Computed values

compound	space group	system	method	remark	result
SiMe3Cl adsorbed on bare WC(0001), ending in W	-	coverage 1.14 per nm², reacted: split into SiC3H9 (on W) and Cl (on W), 1 Si-Cl bond opened	r²SCAN+rVV10	this method missed its lab check; other products may be lower	reactive chemisorption energy, gas-phase reference (negative = exothermic) -2.49 eV
InGaZnO4	P2/m	Li on Zn's site next to Li on Zn's site, with its cations ordered, net spin 0 μB at charge 0 and 1 μB at charge -1, in a metastable form at charge -1	DD-r²SCAN	one vibration describes it poorly; from an extrapolated curve; such values missed their lab check	Huang–Rhys factor in charge state 0, starting from the geometry of charge state -1 30; Huang–Rhys factor in charge state -1, starting from the geometry of charge state 0 110
bare Co(0001)	-	surface Co atom (bonded to 9 Co, and to C and Co of the adsorbate; level with the adsorbate-free surface's top heavy atom; one of 3 alike) beside the adsorbed product of the step CCTBA → CO* + C11H10Co2O5* (CCTBA dissociates at its Co-C bond), coverage 1.19 per nm²	r²SCAN on r²SCAN+rVV10 geometries	the product may have lower forms	ground-state partial charge on Co from Bader analysis 0.04 e; final-state partial charge on Co from Bader analysis, including the charge of the core hole -0.06 e; ground-state spin moment on the cobalt atom 1.59 μB; local spin moment of Co in the presence of the core hole 0.36 μB; range (max − min) of Co 2p3/2 shifts over like atoms in the initial-state approximation 0.11 eV
Nb diffusion along the coincidence interface of Mo(110) with Ti-terminated TiN(111)	-	matched at 14:13 surface cells, rotated by 0.8°, TiN strained by 0.2% and -2.7%	r2SCAN meta-GGA	this method missed its lab check; an idealized interface	energy change on segregation from the lowest-energy site in bulk Mo (negative if energetically favourable) 0.07 eV
shorted parallel-plate capacitor made of (0001)-oriented WZ Al0.86B0.14N and (111)-oriented, silicon-terminated NiSi2 electrodes	-	8 cation planes thick, ordered alloy with zigzag chains of the rarer cation, fluorite-type NiSi2 strained to fit the film, abrupt single-domain model, at the interface that the polarization points toward	r²SCAN+rVV10	not checked against measurements; the electrode is strained by up to 5.8%; an electrode reconstructed	film–electrode spacing, measured from the outermost cations to the first electrode plane 2.31 Å; buckling of the interfacial electrode plane 0.10 Å; σ_Bader (electrode half next to the interface) -5.08 e/nm²; average net charge on the film's outermost nitrogen atoms from Bader analysis -2.37 e; maximum height of the film's N atoms above its outermost cation plane -0.48 Å
MoO2Br2* → MoO2Br* + Br* on Si-terminated tetragonal MoSi2(112) with 16.9 preadsorbed Si atoms/nm²	-	supercell area of 1.24 nm²	rev-vdW-DF2	this method missed its lab check on clean surfaces' barriers; the surface itself rearranges; the layer rearranges into a lower form than its reference; the layer has a lower arrangement that the search missed; counts from the reactant's rearranged layer; the top may be too high, as its layer is in a higher form than the reactant's	transition-state energy relative to the adsorbed reactant 0.12 eV
a single V adatom on Au(100)	-	-	RPBE	the same calculation in r2SCAN+rVV10 missed its lab check on barriers	minimum activation energy for surface diffusion by hopping 0.865 eV; energy barrier for the exchange mechanism with a surface atom 0.090 eV
clean 4H-SiC (11-20)	-	C atom (bonded to O and 2 C, and to C of the surface; one of 2 alike) of intact adsorbed acetylacetone (enol), areal coverage of 0.93 per square nanometer	r²SCAN+rVV10	at best metastable, as a reacted form is lower	d_C-O 1.44 Å; shortest C–C bond length 1.53 Å; C-C bond length (max) 1.57 Å; d(C_ads–C_surf) 1.61 Å; z − z(top heavy atom of the adsorbate-free surface) 1.5 Å
clean (001) surface of germanium with 2×1 periodicity	-	reaction SiCl4(g) → SiCl3* + Cl* (dissociative adsorption; the two halves go to neighbouring atoms of two dimers in one row) at whichever two nearby dimer atoms give the lowest path (bare Ge and bare Ge), 2.56 nm² supercell	r²SCAN+rVV10	not checked against measurements	precursor-state adsorption energy before reaction (negative = bound) -0.43 eV; overall reaction energy, from the separated reactants to the product -1.53 eV; energy change from the separated reactants to the product, at the best site located -1.74 eV
zinc-blende CdTe	-	(H_i + V_Cd) complex, q = -1	r2SCAN meta-GGA	-	QTAIM charge of a single Te atom 2.4 Å away from the defect centre -0.13 e; Te Bader charge (mean of 3 atoms, 2.9 Å from defect centre) -0.54 e; Cd Bader charge (mean of 3 atoms, 4.2 Å from defect centre) 0.59 e; Cd Bader charge (mean of 5 atoms, 4.6 Å from defect centre) 0.58 e; Cd Bader charge (mean of 3 atoms, 5.1 Å from defect centre) 0.59 e
O diffusion along the Σ3(111)[1-10] symmetric tilt GB in fcc Ir	-	-	DFT (PBEsol)	the same calculation in r2SCAN missed its lab check	energy change on segregation from the lowest-energy site in bulk Ir (negative if energetically favourable) -0.16 eV
ligand-exchange pathway from WOF4 + SiH2Cl2 to WH(O)F3 + SiHCl2F in the gas phase	-	-	transition-state theory with Eckart tunneling on ωB97M-V//ωB97X-D3(BJ) (ωB97X-V for some structures)	not checked against measurements	decadic logarithm of the reaction rate constant in cm³ per molecule per second at 100 °C in the high-pressure limit -25.4; decadic logarithm of the reaction rate constant in cm³ per molecule per second at 200 °C in the high-pressure limit -23.2; decadic logarithm of the reaction rate constant in cm³ per molecule per second at 300 °C in the high-pressure limit -21.7; decadic logarithm of the reaction rate constant in cm³ per molecule per second at 400 °C in the high-pressure limit -20.6
amorphous mixed oxide of indium, gallium and zinc in the atomic proportions 10:1:1	-	In atom (bonded to 5 O at 2.06 to 2.25 Å), defect-free, melt-quenched sample 6	r²SCAN with semicore states	such values missed their lab check, which had only other elements; a learned potential made the glass	C_Q(¹¹⁵In) -241 MHz
corundum (Al2O3)	-	(Ga_Al + C_Al) complex, charge +3, spin 1, about C1 symmetry, nucleus: O with 3 Al at 1.84 to 2.03 Å, 2.81 Å from the atom with the most spin	r²SCAN on HSE06 geometries	-	¹⁷O NQCC -9.85 MHz; atomic spin population (Voronoi partitioning) 0.639 electrons
OsSi	Pm-3m, cubic	-	PBEsol on rescaled r²SCAN geometries	not checked against measurements	bulk ballistic conductance per unit area along [1-10] at 300 K 0.470 ×10¹⁵ S/m²
bilayer of BiTeCl (Te-Bi-Cl from the bottom) on BiTeCl (Cl-Bi-Te from the bottom) in AcB BcA stacking	-	atomic planes listed from the bottom, A/B/C for anions and a/b/c for cations	r²SCAN+rVV10	not checked against measurements	energy relative to AcB CaB stacking 96.81 meV per unit cell; d_int (distance between the layers' facing atomic planes) 4.142 Å